Simulation summary

HSE06 ΔSCF on r²SCAN+rVV10 geometries gives a C atom (in a molecule with no bond to the surface; bonded to H, 2 C and Ru; one of 5 alike) of intact adsorbed RuCpEt(CO)2 on amorphous SiO₂ with 4.1 OH groups/nm² (adsorbed at a surface density of 0.69 × 10¹⁴ per cm²) (remark: not checked against measurements; one small patch, and a learned potential made the glass; the surface is metastable, as it has a lower form) a core-level C 1s binding-energy shift (relative to C bonded to H, 2 C and Ru in gaseous RuCpEt(CO)2) of -0.52 eV.

r²SCAN ΔSCF on r²SCAN+rVV10 geometries gives a C atom (bonded to H and 2 C, and to 2 Ru of the surface; one of 2 alike) of intact adsorbed Pt(MeCp)Me3 on uncovered (0001) face of ruthenium (adsorbed at a surface density of 0.99 × 10¹⁴ per cm²) (remark: not checked against measurements; partly dissociated, with a bond stretched by over 18%; at best metastable, as a reacted form is lower) a core-level C 1s binding-energy shift (relative to C bonded to H, 2 C and Pt in gaseous Pt(MeCp)Me3, 1.43, 1.43 and 2.33 Å from its heavy neighbours, after adding the adsorbate-free surface's work function) of -0.41 eV, an initial-state part of the C 1s shift (relative to C bonded to H, 2 C and Pt in gaseous Pt(MeCp)Me3, 1.43, 1.43 and 2.33 Å from its heavy neighbours, after adding the adsorbate-free surface's work function) of 2.15 eV and a final-state (screening) part of the C 1s shift (relative to C bonded to H, 2 C and Pt in gaseous Pt(MeCp)Me3, 1.43, 1.43 and 2.33 Å from its heavy neighbours, after adding the adsorbate-free surface's work function) of -2.56 eV.

PBEsol ΔSCF on r²SCAN+rVV10 geometries predicts that a C atom (in C6H18N3Sn; bonded to 3 H and N; one of 6 alike) of reacted Sn(NMe2)4 (split into C6H18N3Sn (on Si) and C2H6N (on Si)) on dimerized Si(100) (2×1) with a monolayer of H, one on each dimer atom (adsorbed at a surface density of 0.85 × 10¹⁴ per cm²) (remark: not checked against measurements; other products may be lower) has a C 1s CLS w.r.t. C coordinated to 3 H and 1 N in a free Sn(NMe2)4 molecule of -0.90 eV.

r²SCAN ΔSCF on r²SCAN+rVV10 geometries predicts that a C atom (bonded to 3 H and N; one of 4 alike) of intact adsorbed SiMe2(NMe2)2 on bare α-Al2O3(0001) (coverage 0.73 per nm²) (remark: not checked against measurements; at best metastable, as a reacted form is lower) has a C 1s CLS (ref.: C bonded to 3 H and 1 N in BDMADMS gas) of 0.40 eV, an initial-state contribution to the C 1s core-level shift relative to C bonded to 3 H and N in gas-phase SiMe2(NMe2)2 of 1.34 eV and a C 1s ΔE_B, final-state part (ref. C bonded to 3 H and 1 N in SiMe2(NMe2)2 gas) of -0.94 eV.

HSE06 ΔSCF on r²SCAN+rVV10 geometries gives a C atom (in C7H11HfN; bonded to H, 2 C and Hf; one of 5 alike) of the adsorbed product of the step O-H* + O-Hf(C5H5)(NMe2)2* → (O)2Hf(C5H5)(NMe2)* + HNMe2 (earlier: HfCp(NMe2)3 binds at O-H and loses NMe2 as HNMe2) on hydroxylated monoclinic HfO₂(1̄11) surface (2.3 terminal OH/nm², 2.3 bridging OH/nm²) (adsorbed at a surface density of 0.76 × 10¹⁴ per cm²) (remark: not checked against measurements; the product may have lower forms) a ΔE_B(C 1s) vs. C bonded to H, 2 C and Hf in HfCp(NMe2)3(g) of -0.41 eV.

PBEsol ΔSCF on r²SCAN+rVV10 geometries gives a C atom (bonded to H, O and C, and to 2 Mo of the surface) of intact adsorbed MeCHO on Mo(110), with half a layer of O in threefold hollows (2×1) (coverage 0.89 per nm²) (remark: not checked against measurements) a core-level C 1s binding-energy shift (relative to C bonded to H, O and C in gaseous MeCHO, after adding the adsorbate-free surface's work function) of -3.77 eV.

r²SCAN ΔSCF on r²SCAN+rVV10 geometries gives a C atom (in C4H10AlO; bonded to H, O and 2 C) of reacted AlMe2(OiPr) (split into C4H10AlO (on Al and Ru) and CH3 (on Ru)) on clean RuAl(110) (adsorbed at a surface density of 1.00 × 10¹⁴ per cm²) (remark: not checked against measurements; other products may be lower) a core-level C 1s binding-energy shift (relative to C bonded to H, O and 2 C in gaseous AlMe2(OiPr), after adding the adsorbate-free surface's work function) of -0.50 eV, an initial-state part of the C 1s shift (relative to C bonded to H, O and 2 C in gaseous AlMe2(OiPr), after adding the adsorbate-free surface's work function) of 1.58 eV and a final-state (screening) part of the C 1s shift (relative to C bonded to H, O and 2 C in gaseous AlMe2(OiPr), after adding the adsorbate-free surface's work function) of -2.08 eV.